DFT results

- surface reaction SiN(ads) → N(ads) + Si(ads) on Rh(111): r2SCAN+rVV10//rev-vdW-DF2 (remark: not checked against measurements; the slab's lower magnetic state isn't used) surface reaction energy ΔE, each adsorbate in its own cell -0.66 eV
- hydrogenated amorphous silicon carbonitride (SiCN:H) with 39% H (modelled as Si36N22C28H54), reaction Si-C + H2O → Si-OH + H-C of one molecule with one Si-C bond, mean over 3 typical bonds: PBE0-D3(BJ) on r2SCAN+rVV10 geometries (remark: the same calculation in r2SCAN+rVV10 missed its lab check on reaction energies; the glass is a bond-switching model) ΔE_rxn (vs. free molecule + empty glass, negative = favourable) 0.60 eV